First-principles data

When Ca2Tl3Al in Cm, monoclinic is calculated with AM05, the density of states within about 0.2 eV of the Fermi level is 0.459 states/eV per atom. We ran r2SCAN+SOC on WV3C4 in Pmm2, orthorhombic and found that its volume is 10 Å³/atom. When PtPd2Tl in C2/m, monoclinic is calculated with rVV10, the density of states within about 0.4 eV of the Fermi level is 0.832 states/eV per atom. When InHSe in P-1, triclinic is calculated with RS-DDH, the calculated band gap is 2.7 eV. We ran HSE06+BSE on YAlO3 in P3m1, trigonal (biaxially strained by -3% in the (0001) plane, cell otherwise fixed) and found that its refractive index at 589 nm with excitons is 2.011. Experimentally, unstrained YAlO3 (orthorhombic, Pnma) has a refractive index of 1.938 (single crystal, at 589 nm, birefringent). We ran PBEsol on V5Fe2Ru in Cmmm and found that its magnetic moment is 0.1 μB/atom. When PbTa2O6 in P4/mmm, tetragonal (+0.75% [001] uniaxial strain) is calculated with HSE06, the calculated band gap is 3.3 eV. When LaY4Cd in P4/mmm is calculated with HSE06, the lowest optical phonon at the zone centre (negative if imaginary) is 46.94 cm⁻¹. We ran LDA on NaScTe2 in P-3m1 and found that its lowest optical phonon at the zone centre (negative if imaginary) is 97.11 cm⁻¹. When B2 VRu (biaxially strained by +3% in the (110) plane, cell otherwise fixed) is calculated with r2SCAN+rVV10, the density of states within about 0.2 eV of the Fermi level is 1.701 states/eV per atom, the mean Fermi velocity is 2.862 10⁵ m/s, the energy relative to the unstrained cell is 40.75 meV/atom and the mean in-plane stress, positive in tension is 15.74 GPa. When In5PAs3Sb in Imm2, orthorhombic is calculated with r²SCAN, the formation energy is -0.3 eV/atom. We ran HSE06 on Nb5In3 in Cmmm, orthorhombic and found that its volume is 19 Å³/atom. When SrLaCu2As2 in P-3m1, trigonal is calculated with r²SCAN, the density of states within about 0.2 eV of the Fermi level is 0.321 states/eV per atom, the Drude plasma energy (mean over directions) is 2.456 eV, the Drude plasma energy (in the basal plane) is 2.960 eV, the Drude plasma energy (along c) is 0.755 eV, the resistivity times mean free path, ρλ (mean over directions) is 30.44 10⁻¹⁶ Ω m² and the resistivity times mean free path, ρλ (in the basal plane) is 21.13 10⁻¹⁶ Ω m². When Ba3SrCo2Pd2N2 in Fmmm, orthorhombic is calculated with PBEsol, the density of states within about 0.4 eV of the Fermi level is 0.486 states/eV per atom, the shear modulus (Hill average) is 31.65 GPa, the Young's modulus (Hill average) is 82.69 GPa, the highest zone-centre vibration of the computed cell is 865.1 cm⁻¹, the Poisson's ratio (Hill average) is 0.306 and the longitudinal speed of sound in a polycrystal is 4.127 km/s. We ran r²SCAN on Mg2CdSc6Zn3 in Cmmm, orthorhombic and found that its mean distance from Cd to its 14 nearest neighbours is 3.254 Å. When Sc3Hf2AlRh6 in Immm, orthorhombic ((010)-plane biaxial strain: -3.6%) is calculated with HSE06, the density of states within about 0.4 eV of the Fermi level is 0.307 states/eV per atom, the energy relative to the unstrained cell is 0.979 meV/atom and the mean in-plane stress, positive in tension is -2.538 GPa.